AgRhCl6 [C2/m]
functional: HSE06
computed band gap: 0.19 eV